Within ωB97M-V//ωB97X-D3(BJ), the gas-phase dissociation IrCp(CO)(thf)⁺ → IrCp(CO)⁺ + THF (thf: tetrahydrofuran) (remark: not checked against measurements) is found to have a dissociation energy at 0 K of 2.22 eV.

the gas-phase dissociation SbCl2(OtBu)⁺ → SbCl(OtBu)⁺ + Cl was studied in ωB97M-V//ωB97X-D3(BJ) (remark: not checked against measurements; the ion is at best metastable), where its dissociation energy at 0 K equals 1.51 eV.

the gas-phase dissociation TeMe(OSiMe3)⁺ → Te(OSiMe3)⁺ + CH3 was studied in ωB97M-V//ωB97X-D3(BJ) (remark: not checked against measurements), where its dissociation energy at 0 K equals 2.65 eV.

MgH⁺ formation via neutral loss of NiPr2 from MgH(NiPr2)⁺ in the gas phase was studied in ωB97M-V//ωB97X-D3(BJ) (remark: not checked against measurements), where its dissociation energy at 0 K equals 2.99 eV.

the gas-phase dissociation TeH(NiPr2)⁻ (in loosely held pieces) → TeH + NiPr2⁻ was studied in ωB97M-V//ωB97X-D3(BJ) (remark: not checked against measurements), where its dissociation energy at 0 K equals 1.64 eV.

Within ωB97M-V//ωB97X-D3(BJ), the gas-phase dissociation CrO2(OH)(OtBu)⁺ → CrO2(OtBu)⁺ + OH (remark: not checked against measurements; the double hybrid and the other functionals disagree; the ion is at best metastable) is found to have a dissociation energy at 0 K of 3.12 eV.

Within ωB97M-V//ωB97X-D3(BJ), the gas-phase dissociation GeH3(hmds)⁻ → GeH3⁻ + hmds (hmds: bis(trimethylsilyl)amido) (remark: not checked against measurements; the ion is at best metastable) is found to have a dissociation energy at 0 K of 1.65 eV.

the unimolecular decomposition Fe(CO)(NO)2⁻ → CO + Fe(NO)2⁻ in vacuum was studied in ωB97M-V//ωB97X-D3(BJ) (remark: not checked against measurements; spin-contaminated), where its dissociation energy at 0 K equals 0.54 eV.